{"formula": "Ba2Sr4Se3Te3", "sg": "C2/m", "xc": "optB88-vdW", "calculated electronic band gap [eV]": 1.7}
{"formula": "tetragonal Pd₃Pt", "sg": "I4/mmm", "case": "fixed Rh₃Pt cell", "xc": "hybrid DFT (HSE06)", "calculated electronic band gap [eV]": 0.0}
{"formula": "rhombohedral Zr₃N₂", "sg": "R3̄m", "case": "uniaxially strained by +1.2% along [11̄00]", "xc": "rev-vdW-DF2", "calculated electronic band gap [eV]": 0.0}
{"formula": "orthorhombic Sn₅Ge₂Si₃", "sg": "Imm2", "xc": "HISS", "remark": "doubtful", "calculated electronic band gap [eV]": 0.2}